Computed values

crystal & system & theory & remark & result \\
\hline
CH$_3$CH(CH$_3$)OH* → CH$_3$C(CH$_3$)OH* + H* on Ru(0001) already carrying 4.9 × 10¹⁴ C$_2$H$_5$/cm² & 1.02 nm² cell & harmonic transition-state theory on RPBE//rev-vdW-DF2 & the layer has a lower arrangement that the search missed; the search may have missed a lower arrangement of the layer; may be too fast, as any rise to the separated fragments isn't counted; the reactant is unbound in this method, so this means little & log10 of the forward rate constant in s⁻¹ (200 °C) -4.7; log10 of the forward rate constant in s⁻¹ (300 °C) -1.7; log10 of the forward rate constant in s⁻¹ (400 °C) 0.4 \\
reaction IrCp(CO)2* + O* → Ir(CO)2* + cyclo[CH(O)CHCHCHCH]* on Ir(100) & - & harmonic transition-state theory on rev-vdW-DF2 & this method missed its lab check on barriers; an adsorbate's ring lies on the surface, and has nearly left its metal; a much lower path may exist & log10 of the forward rate constant in s⁻¹ (200 °C, per site at unit coverages) -3.2; log10 of the forward rate constant in s⁻¹ (300 °C, per site at unit coverages) -0.2; log10 of the forward rate constant in s⁻¹ (400 °C, per site at unit coverages) 1.9 \\
ALD surface step H$_2$* + Br* → HBr* + H* on Mo(321) with 7.2 nm⁻² of preadsorbed Br & 1.11 nm² cell & harmonic transition-state theory on optB88-vdW//rev-vdW-DF2 & the same calculation in rev-vdW-DF2 missed its lab check on clean surfaces' barriers; the barrier may be too high, as the path starts above the reactants' lowest state; the layer rearranges into a higher form than its reference, and a lower one may exist; only an estimate, as no saddle converged & log10 of the forward rate constant in s⁻¹ (200 °C, per site at unit coverages) -14.3; log10 of the forward rate constant in s⁻¹ (300 °C, per site at unit coverages) -9.5; log10 of the forward rate constant in s⁻¹ (400 °C, per site at unit coverages) -6.1; log10 of the backward rate constant in s⁻¹ (300 °C, per site at unit coverages) -2.6 \\
Si$_2$H$_6$* + I* → SiH$_3$SiH$_2$* + HI* over the Mo/Si-terminated (110) face of tetragonal MoSi$_2$ & - & harmonic transition-state theory on rev-vdW-DF2 & this method missed its lab check on barriers; an adsorbate has partly split & log10 of the forward rate constant in s⁻¹ (200 °C, per site at unit coverages) 2.2; log10 of the forward rate constant in s⁻¹ (300 °C, per site at unit coverages) 4.1; log10 of the forward rate constant in s⁻¹ (400 °C, per site at unit coverages) 5.5; log10 of the backward rate constant in s⁻¹ (300 °C, per site at unit coverages) 11.2 \\
reaction Rh(C2H4)2(Cp)* + H* → Rh(C2H4)2* + CpH* on Rh(100) & - & harmonic transition-state theory on rev-vdW-DF2 & this method missed its lab check on barriers; an adsorbate's ring lies on the surface, and has nearly left its metal; the path may rise further; the barrier may be far too high, as the path may not begin at the reactant's lowest pose; only an estimate, as no saddle converged & log10 of the forward rate constant in s⁻¹ (200 °C, per site at unit coverages) 2.2; log10 of the forward rate constant in s⁻¹ (300 °C, per site at unit coverages) 4.0; log10 of the forward rate constant in s⁻¹ (400 °C, per site at unit coverages) 5.3 \\
the reaction SiH3Cl* → SiH3* + Cl* on Si-terminated C54-TiSi2(111) precovered with 4.4 CH3CH(CH3)O per nm² & 1.36 nm² cell & harmonic transition-state theory on r2SCAN+rVV10//rev-vdW-DF2 & the same calculation in rev-vdW-DF2 missed its lab check on clean surfaces' barriers; the surface itself rearranges; the layer rearranges into a lower form than its reference; an adsorbed state may be short-lived; the layer has a lower arrangement that the search missed; the saddle has no imaginary mode on a rigid slab; counts from the reactant's rearranged layer; the top may be too high, as its layer is in a higher form than the reactant's; the search may have missed a lower arrangement of the layer; further bonds break past the saddle & log10 of the forward rate constant in s⁻¹ (200 °C) 1.2; log10 of the forward rate constant in s⁻¹ (300 °C) 2.6; log10 of the forward rate constant in s⁻¹ (400 °C) 3.7 \\
splitting of surface-bound SiCl$_4$ into surface-bound SiCl$_3$ and Cl on the Co/Si-terminated (100) face of CoSi already carrying 3.4 CH$_2$CHCH$_2$ adsorbates per square nanometer & 1.17 nm² cell & harmonic transition-state theory on r2SCAN+rVV10//rev-vdW-DF2 & the same calculation in rev-vdW-DF2 missed its lab check on clean surfaces' barriers; the energy of spin polarization is rev-vdW-DF2's; the layer rearranges into a higher form than its reference, and a lower one may exist; the slab's lower magnetic state isn't used; may be too fast, as any rise to the separated fragments isn't counted & log10 of the forward rate constant in s⁻¹ (200 °C) 0.3; log10 of the forward rate constant in s⁻¹ (300 °C) 2.4; log10 of the forward rate constant in s⁻¹ (400 °C) 4.0; log10 of the reaction probability per collision from the gas (300 °C, if the layer doesn't block it) -9.9 \\
elementary step *SiF$_3$CH$_3$ → *SiF$_2$CH$_3$ + *F on the Ni/Si-terminated (010) facet of NiSi in the cell setting with b < a < c & - & harmonic transition-state theory on rev-vdW-DF2 & this method missed its lab check on barriers & log10 of the forward rate constant in s⁻¹ (200 °C) 3.6; log10 of the forward rate constant in s⁻¹ (300 °C) 5.0; log10 of the forward rate constant in s⁻¹ (400 °C) 6.0; log10 of the backward rate constant in s⁻¹ (300 °C, per site at unit coverages) 0.6; log10 of the reaction probability per collision from the gas (300 °C) -8.3 \\